DFT results

The (11-20) surface of BiInO3 (R3c) (11.7 Å film) was studied in DFT (r2SCAN), where its electron affinity equals 3.44 eV.
KFeAgF6(100) (C2, No. 5) (film thickness 8.8 Å) was studied in optB88-vdW, where its electron affinity equals 6.93 eV.
Within DFT (PBEsol), RbBeI3(001) (C2/m, No. 12) (film thickness 18.0 Å) is found to have an electron affinity of 1.71 eV.
Cd3O2Cl2(001) (P21/c, No. 14) (film thickness 6.0 Å) was studied in DFT (PBEsol), where its electron affinity equals 4.84 eV.
LiBaBi(100) (P4/nmm, No. 129) (film thickness 12.4 Å) was studied in HISS, where its electron affinity equals 1.86 eV.
The (11-20) surface of RbSnInCl6 (P312) (3.5 Å film) was studied in hybrid DFT (HSE06), where its electron affinity equals 3.51 eV.
RbNbAsO5Cl(100) (P4/nmm, No. 129) (film thickness 13.4 Å) was studied in MS0, where its electron affinity equals 3.95 eV.
The (100) surface of Ba2OHI (C2/m) (12.2 Å film) was studied in hybrid DFT (HSE06), where its electron affinity equals 1.25 eV.
Within TASK, tetragonal Ag2CdI4(101) (I-42m, No. 121) (film thickness 17.0 Å) is found to have an electron affinity of 2.91 eV.
Within optB86b-vdW, GeO2(100) (Pnma, No. 62) (film thickness 9.7 Å) is found to have an electron affinity of 4.33 eV.
Within HSE06+D3, a sheet of BSe (Fmm2, No. 42) (1L) is found to have an electron affinity of 2.63 eV.
Within DFT (PBEsol), Mg2HgSe3(010) (Cc, No. 9) (film thickness 6.4 Å) is found to have an electron affinity of 4.03 eV.